Calculated properties

r²SCAN predicts that Ba2YTaO6 (Fm-3m) has a theoretical density of 7.03 g/cc, a decomposition energy (negative if stable) of -84 meV/atom and a cohesive energy of 6.80 eV per atom.

r2SCAN+rVV10 gives hexagonal GaTe (P63/mmc) a theoretical density of 5.38 g/cc, a decomposition energy (negative if stable) of -83 meV/atom and a cohesive energy of 3.18 eV per atom. In the lab, GaTe (monoclinic, C2/m) shows a density of 5.44 g/cm³.

r²SCAN gives quaternary Heusler MnCoNiSn (F-43m) a theoretical density of 8.79 g/cc, a decomposition energy (negative if stable) of -25 meV/atom, a cohesive energy of 4.18 eV per atom and an electronic density of states at the Fermi level N(EF) of 0.22 per eV per atom.

r²SCAN gives Al3Cd2O6 (I-43m) a theoretical density of 4.34 g/cc and a cohesive energy of 5.26 eV per atom.

r²SCAN predicts that Sm2Ce5O13 (R3m) has a theoretical density of 7.06 g/cc and a decomposition energy (negative if stable) of 38 meV/atom.

r²SCAN gives CaCO3 (P21) a theoretical density of 2.80 g/cc, a decomposition energy (negative if stable) of 15 meV/atom and a cohesive energy of 6.06 eV per atom. Measurements on CaCO3 (R-3c) find a cohesive energy of 2849.3 kJ/mol (298.15 K, enthalpy of atomisation at 298 K). Measurements on CaCO3 (calcite, R-3c) find a density of 2.71 g/cm³ (298 K).

r2SCAN+rVV10 gives AlTi2B2 (P-6m2) a theoretical density of 4.01 g/cc, a decomposition energy (negative if stable) of 20 meV/atom, a cohesive energy of 6.07 eV per atom and an electronic density of states at the Fermi level N(EF) of 0.30 per eV per atom.

r2SCAN+rVV10 gives K3RbBr4 (Pm-3m) a theoretical density of 2.98 g/cc, a decomposition energy (negative if stable) of 8 meV/atom and a cohesive energy of 3.16 eV per atom.

r²SCAN predicts that OsPbTl2O6 (R-3) has a theoretical density of 9.72 g/cc, a decomposition energy (negative if stable) of 55 meV/atom and a cohesive energy of 4.22 eV per atom.

r2SCAN+U predicts that VLi5O2F4 (C2/m) has a theoretical density of 3.21 g/cc and a decomposition energy (negative if stable) of 4 meV/atom.

DFT-LDA predicts that HgPdNb6 (Pm-3) has a theoretical density of 10.54 g/cc and an electronic density of states at the Fermi level N(EF) of 1.50 per eV per atom.

r2SCAN+rVV10 predicts that SrCaGe (Pnma) has a theoretical density of 3.68 g/cc, a decomposition energy (negative if stable) of -32 meV/atom and a cohesive energy of 3.48 eV per atom.

r2SCAN+rVV10 gives Ba4Bi3Po5 (P-3m1) a theoretical density of 7.36 g/cc, a decomposition energy (negative if stable) of 100 meV/atom, a cohesive energy of 3.57 eV per atom and an electronic density of states at the Fermi level N(EF) of 0.23 per eV per atom.

r2SCAN+U predicts that MnNiTl2O6 (P21/m) has a theoretical density of 9.32 g/cc and a decomposition energy (negative if stable) of 48 meV/atom.

r²SCAN predicts that AcLuS3 (Pnma) has a theoretical density of 6.90 g/cc and a cohesive energy of 5.79 eV per atom.

r2SCAN+rVV10 gives CdTl2Te2 (Cmc21) a theoretical density of 7.32 g/cc, a decomposition energy (negative if stable) of 36 meV/atom and a cohesive energy of 2.58 eV per atom.

r2SCAN+rVV10 gives AgSbF4 (C2221) a theoretical density of 5.44 g/cc, a decomposition energy (negative if stable) of 60 meV/atom and a cohesive energy of 3.64 eV per atom.

r²SCAN predicts that Hf2MgS4 (C2/m) has a theoretical density of 6.14 g/cc, a cohesive energy of 5.43 eV per atom and an electronic density of states at the Fermi level N(EF) of 0.357 per eV per atom.

r²SCAN predicts that MgTiH4 (R-3m) has a theoretical density of 2.75 g/cc, a decomposition energy (negative if stable) of 32 meV/atom and a cohesive energy of 3.00 eV per atom.

r2SCAN+rVV10 gives Nb3TeBr7 (P3m1) a theoretical density of 5.34 g/cc, a decomposition energy (negative if stable) of 6 meV/atom and a cohesive energy of 4.09 eV per atom.

r²SCAN predicts that Sr2OF2 (P-3m1) has a theoretical density of 4.60 g/cc, a decomposition energy (negative if stable) of 53 meV/atom and a cohesive energy of 5.32 eV per atom.

r²SCAN predicts that TaSnS2 (P63/mmc) has a theoretical density of 7.18 g/cc, a decomposition energy (negative if stable) of 5 meV/atom and an electronic density of states at the Fermi level N(EF) of 0.27 per eV per atom. As measured, it has a density of 7.31 g/cm³ (density from cell, neutron powder diffraction).

r²SCAN predicts that ReCaH8 (Cm) has a theoretical density of 4.59 g/cc, a cohesive energy of 3.02 eV per atom and an electronic density of states at the Fermi level N(EF) of 0.084 per eV per atom.

GGA-PBEsol predicts that In4Pd3 (P4/mmm) has a theoretical density of 9.74 g/cc and an electronic density of states at the Fermi level N(EF) of 0.38 per eV per atom.

r²SCAN gives CaThTa2O8 (C2) a theoretical density of 8.13 g/cc, a decomposition energy (negative if stable) of 29 meV/atom and a cohesive energy of 7.38 eV per atom.

r²SCAN gives AuCuS (Fd-3m) a theoretical density of 7.17 g/cc, a decomposition energy (negative if stable) of 122 meV/atom and a cohesive energy of 3.49 eV per atom.

r²SCAN gives GaAl(BO3)2 (R-3) a theoretical density of 4.32 g/cc, a decomposition energy (negative if stable) of -1 meV/atom and a cohesive energy of 6.24 eV per atom.

r²SCAN gives Mo2WTe2O15 (Cc) (no spin) a theoretical density of 5.89 g/cc and a cohesive energy of 4.93 eV per atom.

r2SCAN+rVV10 gives AuPtCa2As2 (P-6m2) a theoretical density of 7.94 g/cc, a decomposition energy (negative if stable) of 16 meV/atom, a cohesive energy of 4.46 eV per atom and an electronic density of states at the Fermi level N(EF) of 0.30 per eV per atom.

r2SCAN+rVV10 gives PdK2P2 (Cmcm) a theoretical density of 3.10 g/cc, a cohesive energy of 3.09 eV per atom and an electronic density of states at the Fermi level N(EF) of 0.378 per eV per atom. In the lab, it shows a density of 3.142 g/cm³ (K2PdAs2 type, X-ray).

r²SCAN gives Li2BeGe (P63/mmc) a theoretical density of 2.79 g/cc, a decomposition energy (negative if stable) of -15 meV/atom, a cohesive energy of 3.01 eV per atom and an electronic density of states at the Fermi level N(EF) of 0.08 per eV per atom.

r²SCAN predicts that PtSrBa (F-43m) has a theoretical density of 6.51 g/cc, a decomposition energy (negative if stable) of 43 meV/atom, a cohesive energy of 3.85 eV per atom and an electronic density of states at the Fermi level N(EF) of 0.31 per eV per atom.